Computed values

* aqueous oxidation of the Si-H bond of SiH-H on an edge of a ten-atom cage cut from silicon and capped with H, as on a (100) face (a cluster model of silicon) by H2O2, 3 additional explicit water molecules, 1 M etchant, stepwise oxidation: PBE0-D3(BJ)/SMD//B3LYP-D4 (remark: this method missed its lab check) Gibbs energy barrier at 25 °C (largest rise from the reactants or any minimum reached first) 123.1 kJ/mol, log10 of the Eyring rate per bond in s⁻¹ (25 °C, 1 mol/L of etchant) -8.8
* gas-phase DEA reaction S2Cl2 + e⁻ → SSCl + Cl⁻, parent molecule: disulfur dichloride: PBE0-D3(BJ)//ωB97X-D3(BJ) (remark: not checked against measurements) thermochemical threshold energy at 0 K -1.34 eV
* interstitial Pb in amorphous Al2O3, q = +4, midgap Fermi level, mean over the most stable site in each supercell: DD-PBE0 on r²SCAN geometries (remark: not checked against measurements; a learned potential made the glass) solution energy (against a free Pb atom) 2.85 eV
* monoclinic ZrO2, space group P21/c, with Sc on 12.5% and Nb on 12.5% of cation sites, fully relaxed Zr24Sc4Nb4O64 supercell, one special quasi-random structure: r²SCAN+rVV10 effective coordination number of Sc 6.4, mean bond length of Sc 2.144 Å, effective coordination number of Zr 6.7, mean bond length of Zr 2.137 Å, effective coordination number of Nb 6.4, mean bond length of Nb 2.040 Å